When orthorhombic Al2PAs in Pmc21 (under uniaxial strain of +0.5% in the [100] direction) is calculated with DFT-r2SCAN, the longest distance from P to its first shell of neighbours is 2.386 Å and the mean transverse strain is -0.121 %.
We ran DFT-HSE06 on rhombohedral FrRb2Ag3As2 in R-3m and found that its calculated smallest direct gap is 1.964 eV.
When tetragonal SrMgZn in P4/nmm is calculated with DFT-HSE06, the density of states within about 0.2 eV of the Fermi level is 0.507 states/eV per atom.
We ran DFT-HSE06 on monoclinic AgSeO3 in P21/m and found that its calculated band gap is 2.4 eV.
We ran DFT-PBEsol on TiNbAl4 in F-43m (remark: without LO-TO splitting) and found that its highest zone-center phonon is 567 cm-1.
When rhombohedral Ga2Al2As3Bi in R3m is calculated with PET-OMAD-S (machine-learned potential), the bulk modulus is 57 GPa.
When monoclinic ScBiS3 in P21/m is calculated with WC, the volume is 25 Å³/atom.
When orthorhombic W3V in Cmcm is calculated with DFT-r2SCAN, the resistivity at 300 K is 5 μΩ cm.
We ran DFT (LDA) on tetragonal VIr2Rh in P4/mmm (biaxial ε∥ = +2%, (110) plane) and found that its calculated band gap is 0.0 eV.
We ran SevenNet-0 (machine-learned potential) on tetragonal Na2CdPbO4 in I-42m and found that its lowest optical phonon at the zone centre (negative if imaginary) is 71.16 cm⁻¹.
We ran DFT-PBEsol on L11 PtPd (remark: without LO-TO splitting) and found that its highest zone-center phonon is 221 cm-1.
When L12 Pt3In in Pm-3m (biaxial ε∥ = -0.8%, (111) plane) is calculated with DFT-HSE06 (remark: without LO-TO splitting), the highest zone-center phonon is 191 cm-1.
We ran DFT-PBEsol on monoclinic MgHgZn2Te3Se in Cm and found that its formation energy is -0.5 eV/atom.
When hexagonal CdPbSSe in P-6m2 is calculated with DFT-HSE06, the calculated band gap is 1.1 eV.
We ran rev-vdW-DF2 on tetragonal SrPtSn2Si in I4mm and found that its volume is 24 Å³/atom.
We ran DFT-PBEsol on trigonal Sn3C3Si2 in P3m1 and found that its lowest optical phonon at the zone centre (negative if imaginary) is 41.02 cm⁻¹.